Calculated properties

Compound, Space group, System, Functional, Remark, Result
clean GaAs(110) surface, -, "etch step *GaF + HF(g) → *GaF-F + H (on 1 As) (HF splitting its H-F bond; once the site has reacted with 1 HF), 1.35 nm² surface cell", r2SCAN+rVV10, -, ZPE(adsorbed reactant state) − ZPE(separated reactants) 0.02 eV
B1 BaO with 2 substitutional Ca on the Ba sublattice per 16-formula-unit supercell, -, "one quasi-random structure, cell and atomic positions fully optimized", HSE06 on r2SCAN+rVV10 geometries, not checked against measurements, mixing enthalpy at 0 K relative to 0.875 rock-salt BaO + 0.125 rock-salt CaO 83.7 meV per formula unit
inward diffusion of H at the Ru(10-10) surface, -, "the most weakly bound atom of an adsorbed layer of 10.1 H atoms/nm² (7 per cell), with the others left on the surface, from its most stable site up to 2.15 Å deep to that 2.15 to 4.3 Å deep", r2SCAN+rVV10 on rescaled rev-vdW-DF2 geometries, not checked against measurements; the saddle leads to a state with another adatom moved, zero-point-exclusive overall barrier height 0.67 eV
amorphous oxide with a metal composition of In:Ga:Zn = 3:1:2, -, "Ga atom (bonded to 4 O; 3.09 Å from the defect) at interstitial H (charge +1; as a hydroxyl; nearest metals Zn at 2.4 Å, Zn at 2.5 Å, Zn at 2.7 Å, Zn at 2.8 Å and Ga at 3.1 Å)", HSE06 on r2SCAN geometries, such values missed their lab check; a learned potential made the glass, ⁷¹Ga NMR quadrupolar coupling parameter C_Q 18.0 MHz
"hydroxylated monoclinic HfO2(001), with 7.6 bridging OH per nm², then modified (OH replaced by Br: 3.8 per nm²)", -, "recoil ejection of HfBr from the surface, E_kick = 11.91 eV away from the surface along its normal, on HfBr as a whole incl. bridging ligands, single run, 5 Hf-O and 1 Br-Hf anchoring bonds, Hf 2.60 Å below the topmost atom, 1.06 nm² cell, 0 K, fragment tracked as kicked atoms with attached ligands, dissociated ones removed", r2SCAN molecular dynamics, "may be off, as the trajectory didn't conserve energy well", magnetic moment within the departing fragment's atomic spheres at 253.3 fs 0.00 Bohr magnetons; magnetic moment within the departing fragment's atomic spheres at 313.3 fs 0.00 Bohr magnetons; magnetic moment within the departing fragment's atomic spheres at 368.52 fs 0.00 Bohr magnetons; magnetic moment within the departing fragment's atomic spheres at 424.74 fs 0.00 Bohr magnetons; magnetic moment within the departing fragment's atomic spheres at 499.67 fs 0.00 Bohr magnetons; magnetic moment within the departing fragment's atomic spheres at 595.02 fs 0.00 Bohr magnetons
silicon carbodiimide nitride, #41, "Pd_i center, Δμ_i = 0 for all elements, relative to the elemental phases", r2SCAN with HSE06 band edges, a lower state may be missing; not checked against measurements, defect formation energy with E_F halfway between the VBM and CBM 2.49 eV; equilibrium charge state for a mid-gap Fermi level 0.00 e
osmium, #194, arsenic on an osmium site at an I2-type (0001) stacking fault, RPBE on r2SCAN geometries, not checked against measurements; the reference site may not be converged, segregation energy at the site closest to the fault plane (negative = bound) -0.732 eV
"Si(111), with one OH on each top Si atom", -, "ordered monolayer of the silanetriol C18H40O3Si (O-H* + R-Si(OH)3 → O-Si(OH)2R* + H2O, R = octadecyl), molecular coverage 3.91 nm⁻², 2 per periodic cell", BEEF-vdW on rev-vdW-DF2 geometries, this kind of calculation missed its lab check; such changes were mostly too negative; the silanes aren't cross-linked, coating-induced vacuum level shift without band bending 0.14 eV
gaseous SnF(OH)2, -, name: fluorodihydroxotin, binary-encounter-Bethe (BEB) theory on G0W0 levels//ωB97X-D3(BJ), not checked against measurements, electron-impact TICS at 10 eV 0.00689 Å²; electron-impact TICS at 12 eV 0.131 Å²; electron-impact TICS at 15 eV 0.812 Å²; electron-impact TICS at 20 eV 2.57 Å²; electron-impact TICS at 30 eV 5.25 Å²; electron-impact TICS at 50 eV 7.77 Å²
amorphous Ga-Zn mixed oxide with a molar Ga-to-Zn ratio of 5:1, -, "O atom (bonded to 2 Ga and 1 Zn; 3.21 Å from the defect) at an O vacancy holding two H (charge 0; as two H on metals; the missing O was bonded to 3 Ga; nearest metals Ga at 1.9 Å, Ga at 2.1 Å, Ga at 2.6 Å, Ga at 3.0 Å and Ga at 3.4 Å)", HSE06 on r2SCAN geometries, such values missed their lab check; a learned potential made the glass, C_Q(¹⁷O) 5.48 MHz
W segregated to the coincidence interface between Rh(111) and Ti(0001), -, "one solute per 1.00 nm² of interface, lattice-matched at 16:13 surface cells with a 13.9° twist, mismatch strain of 1.6% and 1.6% taken up by Ti", GGA-PBEsol, "not checked against measurements; an idealized interface, with no sites tried inside the Ti", solute segregation energy to the lowest-energy site from a substitutional site in bulk Rh (negative if bound) 0.22 eV
MgZn3Se4, #215, "Mo_i center, ordered phase of the alloy", HSE, a lower state may be missing; less sure for a partly filled d or f shell; the host's gap may be too narrow; this method missed its lab check, ε(3+/2+) − E_v 0.68 eV; E_c − ε(3+/2+) 1.95 eV; ε(2+/+) − E_v 1.53 eV; E_c − ε(2+/+) 1.11 eV; ε(+/0) − E_v 2.34 eV; E_c − ε(+/0) 0.30 eV
splitting of Al(CH3)3Cl* into co-products Al(CH3)2Cl* and CH3* on the (110) face of tungsten, -, -, harmonic transition-state theory on rev-vdW-DF2, this method missed its lab check on barriers; a bond is so stretched that an adsorbate may be little more than its pieces, log10(k_f/s⁻¹) at 200 °C 12.3; log10(k_f/s⁻¹) at 300 °C 12.3; log10(k_f/s⁻¹) at 400 °C 12.4
cubic zinc-blende AlN with 8.33% of the cations substituted by Ga and 8.33% by La, -, "0 GPa, Al40Ga4La4N48 quasirandom supercell, single configuration", GGA-PBEsol, not checked against measurements, E − E_wz 42.9 meV per formula unit
gaseous Bi(vinyl)2, -, name: divinylbismuth, binary-encounter-Bethe (BEB) theory on G0W0 levels//ωB97X-D3(BJ), not checked against measurements, electron-impact TICS at 8 eV 0.172 Å²; electron-impact TICS at 10 eV 0.705 Å²; electron-impact TICS at 12 eV 2.11 Å²; electron-impact TICS at 15 eV 4.31 Å²; electron-impact TICS at 20 eV 7.87 Å²; electron-impact TICS at 30 eV 12.6 Å²
reaction Ir(C2H4)2(Cp)* → Ir(cyclo[CCHCHCHCH])(C2H4)2* + H* on Ir(111) precovered with 1.9 (Cp) per nm², -, surface cell area 1.61 nm², r2SCAN+rVV10//rev-vdW-DF2, "the same calculation in rev-vdW-DF2 missed its lab check on clean surfaces' barriers; the layer has a lower arrangement that the search missed; the barrier may be too high, as the path starts above the reactants' lowest state", activation energy (E_a) relative to the adsorbed reactant state 0.36 eV